Relaxed structures from a DFT study of Ni on B's site at the perfect screw dislocation in BN (F-43m)

They can include metastable forms and reference structures, such as a clean host or a free molecule. Learned potentials proposed many of the starting structures, and made any amorphous part.

The defect in the dipole's cell (B287N288Ni, charge -1, net moment 2 μB), relaxed in r2SCAN:
576
Lattice="13.5706 -12.5353 1.2763 13.1723 12.5353 -1.2763 0 0 10.2107" pbc="T T T"
N 7.889 5.988 -0.596
B 9.38 6.497 -0.472
N 10.879 3.885 -0.35
N 16.782 6.046 -0.364
B 18.264 6.565 -0.439
N 9.384 8.042 -0.447
N 15.316 3.939 -0.28
B 12.356 4.42 -0.31
B 16.784 4.489 -0.341
N 12.349 5.984 -0.334
B 13.822 6.523 -0.312
N 13.816 8.087 -0.286
B 10.857 8.576 -0.336
B 15.283 8.627 -0.281
N 10.857 10.131 -0.251
N 13.869 1.824 -0.157
B 15.332 2.367 -0.2
N 15.266 10.193 -0.202
B 12.307 10.678 -0.171
N 12.466 -0.292 0.033
N 16.731 -0.296 0.035
B 9.505 0.194 0.011
B 25.101 0.223 0.005
B 2.74 0.287 0.022
B 13.908 0.252 -0.016
Ni 18.459 0.352 0.136
B 16.907 -1.8 0.198
N 8.15 -0.384 0.245
B 7.047 0.389 0.245
N 2.706 1.853 0.167
N 11.043 -2.4 0.254
B 4.157 2.4 0.252
N 4.159 3.953 0.342
B 19.96 -3.896 0.525
N 19.982 -2.351 0.512
B 8.083 -1.857 0.479
N 7.129 1.864 0.51
B 22.012 2.319 0.477
N 22.008 3.892 0.507
B 5.638 4.477 0.462
B 7.137 6.53 0.614
B 6.576 -3.895 0.762
N 6.572 -2.332 0.812
B 21.477 -1.871 0.8
N 20.479 1.847 0.772
B 8.65 2.33 0.797
N 8.642 3.89 0.769
B 19.009 4.489 0.809
N 10.126 5.967 0.85
N 19.013 6.04 0.79
N 5.088 -4.411 0.86
N 17.521 3.988 0.936
B 10.132 4.409 0.869
B 11.605 6.499 0.922
B 16.039 6.552 0.938
N 21.58 -0.402 1.001
B 17.531 2.423 0.977
N 13.102 3.907 0.997
B 14.573 4.446 0.988
N 14.566 6.012 0.963
N 11.602 8.058 0.95
N 16.032 8.116 0.962
B 13.069 8.599 1.003
B 3.551 -1.803 1.081
B 20.447 0.334 1.095
N 11.659 1.797 1.081
N 16.076 1.854 1.094
B 13.12 2.338 1.079
N 13.057 10.162 1.082
B 14.51 10.708 1.118
N 25.855 -0.291 1.243
B 16.088 0.267 1.25
N 10.286 -0.32 1.344
N 14.642 -0.268 1.317
N 3.497 -0.231 1.251
B 11.713 0.223 1.268
B 22.896 0.184 1.253
B 0.546 0.256 1.291
B 4.921 0.326 1.332
B 14.701 -1.837 1.438
N 11.863 -10.737 1.469
B 13.316 -10.195 1.471
N 13.244 -2.379 1.474
B 10.296 -1.88 1.526
N 4.905 1.88 1.526
N 13.3 -8.629 1.553
B 14.768 -8.089 1.56
N 14.762 -6.529 1.589
B 11.796 -6.036 1.632
B 16.238 -5.99 1.615
N 11.792 -4.477 1.605
N 16.231 -4.434 1.594
B 13.261 -3.94 1.552
B 17.713 -3.894 1.638
N 17.706 -2.341 1.575
N 19.267 -0.355 1.635
N 22.799 1.775 1.594
B 10.323 -8.127 1.685
N 10.318 -6.564 1.706
N 8.835 -2.418 1.701
B 19.236 -1.857 1.692
B 6.366 2.411 1.711
N 19.214 -6.512 1.764
B 8.828 -3.949 1.772
N 6.389 3.943 1.787
B 7.33 -5.994 1.944
N 20.713 -4.46 1.892
B 21.251 4.434 1.869
N 7.33 -4.439 1.954
N 19.756 3.945 2.035
B 7.888 4.435 1.959
N 7.89 5.985 1.959
B 22.208 -3.959 2.066
N 22.223 -2.433 2.139
B 19.735 2.397 2.105
B 9.38 6.496 2.082
B 18.263 6.56 2.115
N 9.383 8.042 2.108
B 4.336 -3.892 2.196
B 5.786 -1.791 2.247
N 9.427 1.777 2.231
N 10.88 3.885 2.203
B 12.356 4.419 2.243
B 16.784 4.48 2.217
N 12.349 5.983 2.219
N 16.781 6.041 2.193
B 13.822 6.522 2.241
B 10.856 8.576 2.217
N 4.318 -2.322 2.277
B 23.674 -1.884 2.306
N 18.283 1.859 2.278
B 10.897 2.315 2.283
N 15.316 3.935 2.274
N 13.816 8.086 2.267
B 15.284 8.626 2.272
N 10.854 10.131 2.303
N 13.871 1.823 2.396
B 15.333 2.364 2.352
N 15.266 10.192 2.351
B 12.305 10.678 2.383
N 1.301 -0.26 2.527
N 23.672 -0.324 2.485
N 5.696 -0.204 2.532
B 13.904 0.251 2.542
N 12.464 -0.292 2.589
N 16.868 -0.252 2.593
B 9.505 0.193 2.564
B 25.09 0.222 2.562
B 2.74 0.287 2.575
B 18.311 0.275 2.573
N 14.074 -10.711 2.706
B 15.526 -10.166 2.743
B 12.497 -1.859 2.725
N 2.706 1.853 2.72
B 11.09 -10.221 2.821
N 15.515 -8.604 2.827
N 14.009 -4.455 2.84
B 15.482 -3.916 2.835
N 11.042 -2.402 2.807
N 15.46 -2.355 2.759
B 16.928 -1.818 2.754
N 8.15 -0.385 2.798
B 7.047 0.388 2.797
B 4.157 2.399 2.805
N 11.075 -8.649 2.902
B 12.548 -8.115 2.862
B 16.984 -8.065 2.883
N 12.542 -6.553 2.887
N 16.983 -6.511 2.915
B 14.016 -6.015 2.864
B 11.048 -3.958 2.892
N 4.159 3.951 2.896
B 9.571 -6.036 3.028
B 18.465 -5.984 2.993
N 9.572 -4.486 3.006
N 18.464 -4.434 2.98
B 8.083 -1.859 3.032
B 22.012 2.322 3.032
B 5.638 4.474 3.016
B 19.961 -3.929 3.098
N 19.965 -2.392 3.073
N 7.129 1.864 3.063
N 22.007 3.89 3.059
N 8.081 -6.54 3.152
B 7.138 6.524 3.17
B 6.575 -3.897 3.315
N 20.494 1.855 3.318
B 8.651 2.329 3.35
N 8.642 3.889 3.322
N 19.011 6.03 3.34
N 5.087 -4.413 3.413
N 6.572 -2.334 3.364
B 21.464 -1.876 3.36
B 10.132 4.408 3.422
B 19.007 4.472 3.359
N 10.126 5.967 3.403
N 17.53 3.952 3.475
B 14.573 4.444 3.541
N 14.565 6.011 3.515
B 11.605 6.499 3.475
B 16.039 6.55 3.489
N 11.602 8.058 3.503
N 16.032 8.114 3.514
B 3.551 -1.804 3.633
N 21.521 -0.397 3.573
B 20.403 0.366 3.577
N 11.659 1.797 3.634
B 13.121 2.338 3.632
B 17.53 2.387 3.56
N 13.102 3.906 3.55
B 13.069 8.599 3.555
N 13.057 10.163 3.634
N 16.076 1.847 3.653
B 14.51 10.708 3.67
N 25.85 -0.291 3.797
N 3.497 -0.232 3.804
B 11.713 0.222 3.822
B 22.872 0.186 3.811
B 0.544 0.256 3.844
B 16.109 0.274 3.811
N 10.286 -0.321 3.897
N 14.663 -0.266 3.858
N 19.061 -0.225 3.93
B 4.921 0.325 3.885
N 11.859 -10.739 4.022
B 13.315 -10.196 4.024
N 13.248 -2.377 4.025
B 14.706 -1.834 3.989
N 13.299 -8.63 4.106
B 14.767 -8.09 4.113
N 14.762 -6.529 4.141
N 16.23 -4.433 4.147
B 13.263 -3.939 4.104
N 17.691 -2.34 4.12
B 10.296 -1.88 4.079
N 22.797 1.774 4.147
N 4.905 1.88 4.079
B 10.322 -8.127 4.237
B 11.796 -6.036 4.184
B 16.237 -5.992 4.168
N 11.793 -4.477 4.158
B 17.71 -3.903 4.192
B 19.167 -1.815 4.173
N 10.317 -6.565 4.258
N 19.214 -6.515 4.319
B 8.827 -3.952 4.324
N 8.834 -2.42 4.253
B 6.366 2.41 4.264
N 6.389 3.942 4.341
N 20.712 -4.465 4.447
B 21.252 4.436 4.423
B 7.328 -6.001 4.496
N 7.329 -4.443 4.506
B 7.888 4.434 4.512
N 7.89 5.985 4.511
B 22.207 -3.959 4.619
N 19.757 3.947 4.587
B 9.381 6.496 4.634
B 4.336 -3.893 4.748
N 22.215 -2.428 4.69
B 19.734 2.404 4.659
N 16.784 6.034 4.739
B 18.264 6.557 4.665
N 9.383 8.043 4.658
N 4.318 -2.322 4.83
B 5.786 -1.792 4.799
N 9.426 1.777 4.783
N 18.272 1.881 4.843
B 10.897 2.315 4.836
N 10.879 3.885 4.755
N 15.316 3.932 4.825
B 12.356 4.419 4.795
B 16.787 4.47 4.766
N 12.349 5.983 4.771
B 13.822 6.522 4.793
N 13.816 8.086 4.818
B 10.857 8.576 4.768
B 15.284 8.627 4.823
B 23.672 -1.883 4.859
N 13.872 1.823 4.949
B 15.331 2.364 4.91
N 10.855 10.132 4.853
N 15.266 10.193 4.902
B 12.306 10.679 4.933
N 23.66 -0.324 5.037
N 1.301 -0.26 5.079
N 12.47 -0.292 5.139
N 5.696 -0.204 5.085
N 16.855 -0.239 5.139
B 9.504 0.193 5.117
B 25.086 0.223 5.113
B 2.74 0.287 5.127
B 13.914 0.252 5.093
B 18.287 0.312 5.08
N 14.072 -10.711 5.259
B 15.526 -10.166 5.295
N 15.459 -2.351 5.311
B 12.5 -1.858 5.277
B 16.92 -1.81 5.308
N 8.149 -0.386 5.35
N 2.706 1.853 5.272
B 11.089 -10.223 5.373
N 15.514 -8.604 5.379
B 12.548 -8.116 5.414
B 16.984 -8.065 5.436
N 12.542 -6.552 5.439
B 14.016 -6.015 5.417
N 14.009 -4.453 5.393
B 11.049 -3.957 5.445
B 15.481 -3.914 5.388
N 11.044 -2.401 5.359
B 7.047 0.388 5.35
B 4.157 2.4 5.358
N 4.159 3.953 5.448
N 11.074 -8.65 5.455
N 16.983 -6.509 5.467
B 18.466 -5.983 5.546
N 18.463 -4.427 5.53
B 9.571 -6.036 5.58
N 9.572 -4.485 5.558
B 19.954 -3.912 5.635
N 19.949 -2.351 5.586
B 8.082 -1.859 5.584
N 7.129 1.863 5.616
B 22.015 2.327 5.584
N 22.01 3.894 5.612
B 5.639 4.476 5.568
N 8.081 -6.54 5.704
B 7.136 6.53 5.718
B 6.574 -3.899 5.866
N 6.572 -2.334 5.916
B 21.458 -1.864 5.911
N 20.501 1.865 5.859
B 8.651 2.33 5.903
N 8.642 3.89 5.875
B 19.008 4.479 5.912
N 19.012 6.034 5.892
N 5.088 -4.415 5.964
N 17.528 3.964 6.026
B 10.132 4.409 5.975
N 10.126 5.967 5.955
B 11.605 6.499 6.027
B 16.038 6.553 6.038
N 21.517 -0.388 6.139
B 20.408 0.385 6.123
B 17.531 2.402 6.118
N 13.101 3.906 6.102
B 14.572 4.445 6.094
N 14.565 6.012 6.066
N 11.603 8.058 6.054
N 16.032 8.116 6.063
B 13.07 8.599 6.106
B 3.551 -1.803 6.185
N 11.658 1.797 6.185
N 16.074 1.854 6.209
B 13.12 2.338 6.185
N 13.058 10.163 6.185
B 14.511 10.708 6.222
N 25.85 -0.29 6.346
N 10.286 -0.32 6.448
N 14.662 -0.263 6.409
N 3.497 -0.231 6.356
N 19.051 -0.199 6.371
B 11.714 0.222 6.373
B 22.874 0.192 6.373
B 0.544 0.257 6.395
B 4.921 0.326 6.437
B 16.107 0.282 6.369
B 14.705 -1.831 6.543
N 11.858 -10.739 6.575
B 13.315 -10.196 6.576
N 13.248 -2.375 6.578
B 10.296 -1.88 6.631
N 4.905 1.881 6.631
N 13.299 -8.629 6.658
B 14.767 -8.089 6.665
N 14.762 -6.528 6.694
B 11.797 -6.035 6.737
B 16.238 -5.989 6.72
N 11.793 -4.476 6.71
N 16.231 -4.429 6.699
B 13.264 -3.937 6.657
B 17.711 -3.897 6.745
N 17.688 -2.329 6.663
B 19.156 -1.793 6.686
N 22.799 1.777 6.701
B 10.323 -8.125 6.789
N 10.318 -6.564 6.811
N 8.834 -2.419 6.806
B 6.366 2.411 6.816
N 19.214 -6.512 6.87
B 8.827 -3.95 6.877
N 6.389 3.944 6.893
B 7.328 -5.998 7.049
N 20.71 -4.456 6.989
B 21.254 4.442 6.976
N 7.33 -4.441 7.058
N 19.761 3.957 7.138
B 7.888 4.437 7.064
N 7.889 5.989 7.062
B 22.207 -3.956 7.168
N 22.218 -2.425 7.236
B 19.736 2.416 7.213
B 9.381 6.497 7.185
B 18.264 6.565 7.216
N 9.384 8.043 7.208
B 4.336 -3.892 7.299
N 9.426 1.778 7.336
N 10.879 3.885 7.308
B 12.356 4.42 7.348
B 16.782 4.494 7.312
N 12.349 5.984 7.323
N 16.78 6.049 7.287
B 13.822 6.523 7.345
B 10.858 8.577 7.32
N 4.318 -2.321 7.381
B 23.676 -1.881 7.408
B 5.786 -1.791 7.351
N 18.276 1.898 7.383
B 10.897 2.315 7.388
N 15.314 3.939 7.376
N 13.816 8.087 7.371
B 15.284 8.627 7.375
N 10.859 10.132 7.403
N 13.869 1.825 7.5
B 15.33 2.366 7.467
N 15.266 10.193 7.455
B 12.308 10.679 7.485
N 1.302 -0.259 7.63
N 23.67 -0.322 7.586
N 5.696 -0.203 7.637
B 13.908 0.252 7.645
B 18.299 0.323 7.597
N 12.465 -0.291 7.688
N 16.861 -0.232 7.686
B 9.505 0.194 7.669
B 25.091 0.224 7.664
B 2.74 0.288 7.679
N 14.073 -10.71 7.811
B 15.526 -10.166 7.848
B 12.498 -1.858 7.83
N 2.707 1.854 7.825
B 11.09 -10.22 7.927
N 15.515 -8.603 7.931
N 14.01 -4.452 7.945
B 15.483 -3.911 7.942
N 11.043 -2.401 7.911
N 15.459 -2.348 7.862
B 16.92 -1.798 7.859
N 8.15 -0.385 7.902
B 7.047 0.389 7.902
B 4.157 2.401 7.91
N 11.076 -8.648 8.007
B 12.549 -8.115 7.967
B 16.984 -8.063 7.988
N 12.543 -6.551 7.992
N 16.983 -6.507 8.019
B 14.017 -6.013 7.97
B 11.048 -3.957 7.997
N 4.159 3.954 8
B 9.572 -6.033 8.133
B 18.466 -5.979 8.098
N 9.573 -4.483 8.11
N 18.463 -4.422 8.08
N 19.963 -2.364 8.133
B 8.083 -1.858 8.136
B 22.015 2.334 8.139
B 5.639 4.478 8.12
B 19.957 -3.907 8.184
N 7.129 1.864 8.168
N 22.015 3.901 8.164
N 8.083 -6.535 8.257
B 7.136 6.533 8.271
B 6.575 -3.895 8.419
N 20.515 1.875 8.401
N 8.642 3.891 8.427
N 19.015 6.045 8.443
N 5.088 -4.41 8.516
N 6.572 -2.332 8.469
B 21.469 -1.863 8.464
B 8.651 2.331 8.455
B 10.132 4.41 8.527
B 19.01 4.496 8.461
N 10.126 5.968 8.507
B 20.449 0.375 8.618
B 17.525 2.456 8.648
N 17.518 4.006 8.557
B 14.573 4.447 8.646
N 14.566 6.014 8.62
B 11.605 6.5 8.58
B 16.038 6.555 8.592
N 11.602 8.059 8.607
N 16.032 8.117 8.618
B 3.551 -1.803 8.738
N 21.558 -0.393 8.704
N 19.146 -0.235 8.749
N 11.658 1.797 8.738
B 13.12 2.338 8.737
N 13.102 3.907 8.655
B 13.069 8.599 8.66
N 13.058 10.163 8.739
N 16.074 1.861 8.758
B 14.51 10.708 8.776
N 25.856 -0.29 8.897
N 3.497 -0.231 8.909
B 11.713 0.223 8.925
B 22.892 0.189 8.933
B 0.547 0.257 8.946
B 16.111 0.272 8.932
N 10.286 -0.319 9.001
N 14.646 -0.263 8.952
B 4.921 0.326 8.99
N 11.86 -10.738 9.127
B 13.315 -10.195 9.129
N 13.244 -2.377 9.13
B 14.701 -1.832 9.095
N 13.299 -8.629 9.211
B 14.768 -8.088 9.218
N 14.763 -6.527 9.246
B 13.262 -3.939 9.21
N 17.689 -2.316 9.207
B 10.296 -1.879 9.184
B 19.147 -1.748 9.191
N 4.905 1.881 9.184
B 10.325 -8.123 9.342
B 11.797 -6.035 9.29
B 16.239 -5.987 9.273
N 11.793 -4.476 9.263
N 16.232 -4.427 9.251
B 17.715 -3.886 9.295
N 22.801 1.778 9.256
N 10.32 -6.561 9.363
N 19.215 -6.51 9.422
B 8.828 -3.948 9.429
N 8.835 -2.417 9.358
B 6.366 2.411 9.369
N 6.389 3.945 9.445
N 20.712 -4.454 9.543
B 21.259 4.454 9.528
B 7.331 -5.991 9.602
N 7.331 -4.437 9.611
B 7.888 4.437 9.616
B 22.21 -3.957 9.72
N 19.781 3.985 9.687
N 22.228 -2.433 9.788
B 19.727 2.449 9.751
B 4.337 -3.891 9.853
N 4.318 -2.321 9.935
B 5.786 -1.791 9.905
N 9.426 1.778 9.888
N 18.266 2.101 9.87
B 10.896 2.315 9.941
B 23.681 -1.883 9.96
N 23.692 -0.323 10.138
N 1.302 -0.26 10.184
N 5.696 -0.203 10.19
N 14.074 -10.71 10.363
B 15.527 -10.165 10.4
N 15.447 -2.372 10.419
B 12.498 -1.858 10.383
B 11.091 -10.22 10.481
N 15.515 -8.603 10.484
B 12.548 -8.115 10.52
B 16.985 -8.062 10.541
N 12.542 -6.553 10.545
B 14.015 -6.016 10.522
N 14.005 -4.459 10.498
B 15.476 -3.919 10.495
N 11.076 -8.648 10.561
N 16.984 -6.506 10.572
B 18.467 -5.976 10.649
N 18.466 -4.419 10.631
B 11.049 -3.956 10.55
B 9.574 -6.03 10.686
N 9.574 -4.481 10.663
N 8.089 -6.527 10.81
